Computed values

At the HSE06 hybrid DFT level, a neutral S monovacancy (V$_{S}$) (next to 2 Cd and 2 Mg) in MgCd$_5$S$_2$Te$_4$ in Cm (24-atom cell) shows a mean outward relaxation of the nearest neighbours around the defect of -0.009 Å and a greatest distance moved by any host atom of 0.794 Å.

According to r2SCAN meta-GGA, a neutral Sc monovacancy (V$_{Sc}$) (next to 1 As and 5 S) in Sc$_4$AsS$_3$ in I4/mmm (32-atom cell, from the pure elements) has a formation enthalpy of 1.44 eV.

According to vdW-DF-cx, Ir-site Pt (Pt$_{Ir}$) in A15 V$_3$Ir (25% Pt) has a density of states within about 0.4 eV of the Fermi energy of 0.937 states/eV per atom.

At the DFT (PBEsol) level, Ti-site Zr (Zr$_{Ti}$) in Ti-Ga-Al compound TiGaAl in I4$_1$/amd (1 in 8) shows a density of states within about 0.4 eV of the Fermi energy of 0.435 states/eV per atom.